Calculated properties

Task: estimate the r2SCAN+rVV10 result for orthorhombic Ba$_{4}$Rh in Cmmm, No. 65.
Answer: density 4.28 g/cm³, energy above competing phases 5 meV/atom, cohesive energy 3.12 eV/atom and states at Fermi level 0.76 per eV per atom

Q: What does DFT (LDA) give for orthorhombic NZnZr$_{3}$ in Cmcm, No. 63?
A: The volume is 16.2 Å³/atom.